DFT results

Mo3WC4 in Cm; GGA-PBEsol; heat of formation 0.24 eV per atom
W4C3 in I4/mmm; r2SCAN+D3(BJ); heat of formation 0.10 eV per atom
Ti6C3N2 in C2/m; GGA-PBEsol; heat of formation -1.35 eV per atom
Al2GaN4Y in Pm; GGA-PBEsol; heat of formation -1.13 eV per atom
ordered ZnSe0.5Te0.5 in R3m; HSE (remark: doubtful: it includes the strain energy of another functional's geometry); heat of formation -0.71 eV per atom
Al5As3Ga2P4 in R3m; r2SCAN+SOC (remark: doubtful: it includes the strain energy of another functional's geometry); heat of formation -0.63 eV per atom
Ga4TeSeS2 in Cm; PET-OMat-S+D3(BJ) (machine-learned potential); heat of formation -0.55 eV per atom
AlBaCdGa2 in I-4m2; HSE; heat of formation -0.40 eV per atom
PbSi2Ge3 in Imm2; r2SCAN+rVV10; heat of formation 0.15 eV per atom
LaScIr in P4/nmm; GGA-PBEsol; heat of formation -0.65 eV per atom
BaCu2Se2 in P-3m1; GAM; heat of formation -0.58 eV per atom
MgSeO4 in Pmn21; HSE (remark: doubtful: it includes the strain energy of another functional's geometry); heat of formation -1.45 eV per atom [measured: MgSeO4 (phase not stated): formation enthalpy = -968.51 kJ/mol (298 K)]
LaCoBN in P4/nmm; GGA-PBEsol; heat of formation -1.01 eV per atom
Br4Cu2I2Te in P-1; PET-OMat-S+D3(BJ) (machine-learned potential); heat of formation -0.48 eV per atom
SrInP in P3m1; WC; heat of formation -0.74 eV per atom
ordered ZnS0.125Se0.875 in P3m1; r²SCAN; heat of formation -0.86 eV per atom
Ta2MoVS8 in Pmm2; LDA (remark: doubtful: it includes the strain energy of another functional's geometry); heat of formation -1.12 eV per atom
ZnY2 in P4/mmm; LDA; heat of formation -0.24 eV per atom
As2PSr3 in P-62m; TM; heat of formation -1.12 eV per atom
Hg2Zn3S2Te3 in R3m; PET-OMat-S (machine-learned potential); heat of formation -0.36 eV per atom
GaNbO4 in P2/c; r2SCAN+rVV10; heat of formation -2.63 eV per atom
Zr6CN5 in P-3m1; PET-OMat-S (machine-learned potential); heat of formation -1.68 eV per atom
ordered CuIn0.5Ga0.5Te2 in I-42m; PET-OMat-S (machine-learned potential); heat of formation -0.28 eV per atom
Sb2InGaS6 in R3; SCAN+rVV10; heat of formation -0.45 eV per atom
C3Ti2W2 in C2/m; r²SCAN; heat of formation -0.63 eV per atom
AgTaZr in P4/nmm; HSE; heat of formation -0.04 eV per atom
AuNiSbSn in P3m1; SCAN+rVV10; heat of formation -0.26 eV per atom
RbNaMgCl4 in I4mm; rSCAN; heat of formation -2.10 eV per atom
AgNa3O2 in Ibam; r²SCAN; heat of formation -1.16 eV per atom
ordered LaAlSe1.5S0.5 in Cm; HSE; heat of formation -1.58 eV per atom
Ag5ScSi in P4/mmm; HSE (remark: doubtful: it includes the strain energy of another functional's geometry); heat of formation 0.08 eV per atom
AuC2K in P4_2/mmc; optB88-vdW; heat of formation 0.11 eV per atom